Simulation summary

Within r²SCAN, magnetoplumbite-type PbGa₁₂O₁₉ is found to have a ΔH_f of -2.03 eV per atom. Y₂Ir₂Sn (Immm) was studied in r²SCAN, where its imaginary part of the dielectric constant due to interband transitions at 3 eV equals 16 and its imaginary part of the dielectric constant due to interband transitions at 5 eV equals 8.5. Within r²SCAN, Ca₂ScPt₄Ga₃ (P4̄m2) is found to have a Sc NQCC (absolute value) of 5.44 MHz and a highest zero-field quadrupole resonance frequency of the Sc nuclei of 1.17 MHz. ScMg5Ag4 (P4/mmm) was studied in r²SCAN, where its reflectivity (450 nm) equals 73 %, its reflectivity (550 nm) equals 68 %, its reflectivity (633 nm) equals 68 % and its reflectivity (650 nm) equals 68 %. Within r²SCAN, La₂FeCoGe₄ (Amm2) is found to have a normalized volume derivative of the magnetic moment, (V/M)(dM/dV) of 0.88 and a bulk modulus under hydrostatic loading of 93.3 GPa. Within r²SCAN, La₂Cu₆P₃ (P6̄2m) is found to have an imaginary part of the dielectric constant due to interband transitions at 0.5 eV of 48, an imaginary part of the dielectric constant due to interband transitions at 0.75 eV of 17, an imaginary part of the dielectric constant due to interband transitions at 1 eV of 13, an imaginary part of the dielectric constant due to interband transitions at 1.25 eV of 16, an imaginary part of the dielectric constant due to interband transitions at 1.5 eV of 16 and an imaginary part of the dielectric constant due to interband transitions at 2 eV of 14. Y4PtGa3 (Pmm2) was studied in r²SCAN, where its unscreened plasma energy of the conduction electrons equals 2.59 eV, its smallest principal value of unscreened ħω_p equals 1.39 eV, its lowest volume plasmon energy E_p equals 13.56 eV, its plasmonic FOM (−Re ε/Im ε) at 633 nm equals 0.16, its opaque-surface solar absorptance α_sol equals 45 % and its luminous transmittance T_lum for a 10 nm thin film equals 36 %. Ca5MgAg4 (P4/mmm) was studied in r²SCAN, where its C_abs/V of a small sphere in water (400–700 nm) equals 45 μm²/μm³ and its C_abs/V of a small sphere in water (700–1350 nm) equals 6.7 μm²/μm³.